Calculated properties

Formula	Case	Method	Remark	Result
amorphous-phase Ga2O3	Ga atom (bonded to 4 O and 1 H; to 4 O without the defect; 1.93 Å from the defect) at an O vacancy holding one H (charge -1; as H on metal; the missing O was bonded to 3 Ga; nearest metals Ga at 1.3 Å, Ga at 1.8 Å, Ga at 2.5 Å, Ga at 3.0 Å and Ga at 3.1 Å)	r2SCAN meta-GGA	such values missed their lab check; a learned potential made the glass; metals trap two of the electrons, and in HSE06 such forms are almost never as stable as charge +1	nuclear quadrupole coupling constant C_Q of ⁷¹Ga 18.4 MHz; electric-field-gradient (EFG) asymmetry η 0.21
amorphous-phase InGaZnO4	Ga atom (bonded to 4 O at 1.83 to 1.94 Å), melt-quench model no. 5, without defects	HSE06 on r²SCAN geometries	such values missed their lab check; a learned potential made the glass	nuclear quadrupole coupling constant C_Q of ⁷¹Ga 19.9 MHz
amorphous In-Ga-Zn-O (In:Ga:Zn = 2:1:3)	Ga atom (bonded to 5 O at 1.86 to 2.02 Å), melt-quench model no. 1, without defects	HSE06 on r²SCAN geometries	such values missed their lab check; a learned potential made the glass	nuclear quadrupole coupling constant C_Q of ⁷¹Ga 19.4 MHz
amorphous In-Ga-Zn-O (In:Ga:Zn = 1:1:2)	Ga atom (bonded to 5 O at 1.89 to 2.08 Å), melt-quench model no. 2, without defects	r2SCAN meta-GGA	such values missed their lab check; a learned potential made the glass	nuclear quadrupole coupling constant C_Q of ⁷¹Ga -11.1 MHz; electric-field-gradient (EFG) asymmetry η 0.73
a-GaZnO (Ga:Zn = 1:1)	Ga atom (with a share of the trapped electrons; neighbours O at 1.87, 1.90 and 1.94 Å; nearest metal Ga at 2.38 Å; 2.24 Å from the defect) at interstitial H (charge -1; as a hydroxyl; nearest metals Ga at 2.2 Å, Ga at 2.4 Å, Zn at 2.4 Å, Zn at 2.6 Å and Zn at 2.7 Å)	HSE06 on r²SCAN geometries	such values missed their lab check; a learned potential made the glass; metals trap two of the electrons, and in HSE06 such forms are almost never as stable as charge +1; includes a lasting rearrangement of the glass	nuclear quadrupole coupling constant C_Q of ⁷¹Ga -20.5 MHz; electric-field-gradient (EFG) asymmetry η 0.47
a-InGaO (In:Ga = 1:1)	Ga atom (bonded to 4 O; 2.80 Å from the defect) at interstitial H (charge +1; as a hydroxyl; nearest metals In at 2.6 Å, Ga at 2.8 Å, In at 2.8 Å, Ga at 3.0 Å and Ga at 3.0 Å)	HSE06 on r²SCAN geometries	such values missed their lab check; a learned potential made the glass	nuclear quadrupole coupling constant C_Q of ⁷¹Ga 22.9 MHz
amorphous In-Ga-Zn-O (In:Ga:Zn = 1:4:1)	Ga atom (bonded to 5 O; 3.83 Å from the defect) at interstitial H (charge -1; as a hydroxyl; nearest metals Ga at 2.4 Å, In at 2.4 Å, Ga at 2.6 Å, Ga at 2.7 Å and Ga at 3.3 Å)	LAK on r²SCAN geometries	such values missed their lab check; a learned potential made the glass; metals trap two of the electrons, and in HSE06 such forms are almost never as stable as charge +1; includes a lasting rearrangement of the glass	nuclear quadrupole coupling constant C_Q of ⁷¹Ga 23.1 MHz
amorphous In-Ga-Zn oxide (In:Ga:Zn = 1:3:2)	Ga atom (bonded to 5 O at 1.85 to 2.03 Å), defect-free, quenched sample 7	r²SCAN with semicore states	such values missed their lab check; a learned potential made the glass	nuclear quadrupole coupling constant C_Q of ⁷¹Ga 5.6 MHz